Computed values

DFT-LDA predicts that the (1 0 0) surface plane of pyrite-type CuTe₂ has a WF of 4.87 eV.
DFT (r2SCAN) gives the (1 1 4) surface plane of Mn₃Co₄Ge (I4/mmm, No. 139) a WF of 4.43 eV.
DFT (r2SCAN) predicts that the (0001) surface of NaCaLa6Al12Th8Si12O20 (R-3m) has a WF of 2.05 eV.
DFT (PBEsol) predicts that the (0001) surface of BaMgBe4 (P6/mmm) has a WF of 1.84 eV.
DFT (PBEsol) predicts that the (112̄0) surface plane of ScHfNb₄ (P3̄m1, No. 164) has a WF of 4.32 eV.
DFT (r2SCAN) predicts that the (1 1 0) surface plane of Gd₂Fe₃Ni₇ (C2/m, No. 12) has a WF of 4.08 eV.
DFT (PBEsol) gives the (0 0 1) surface plane of Nb₂Tc₂C₃ (C2/m, No. 12) a WF of 4.42 eV.
DFT (r2SCAN) gives the (110) surface of PtO (P42/mmc) a WF of 6.19 eV.
r2SCAN+rVV10 predicts that the (1 0 3) surface plane of Na₇SBr₂ (P4/mmm, No. 123) has a WF of 2.17 eV.
DFT (r2SCAN) predicts that the (101̄4) surface plane of Sc₃B₄O (P6₃/mmc, No. 194) has a WF of 3.27 eV.
DFT (r2SCAN) predicts that the (1 0 1) surface plane of CaBe₂Ge₂ (P4/nmm, No. 129) has a WF of 3.08 eV.
DFT (r2SCAN) predicts that the (1 4 1) surface plane of Mn₂FeB₄ (Immm, No. 71) has a WF of 4.29 eV.
DFT (r2SCAN) gives the (210) surface of Sc3CdC (Pm-3m) a WF of 3.02 eV.
DFT (r2SCAN) predicts that the (2 1 0) surface plane of WCoB (Pnma, No. 62) (non-spin-polarized) has a WF of 5.01 eV.
DFT (r2SCAN) predicts that the (101̄0) surface plane of Ti₂GaN MAX phase has a WF of 3.88 eV.
DFT (r2SCAN) gives the (0 0 1) surface plane of epsilon-Ag₃Sn a WF of 4.35 eV.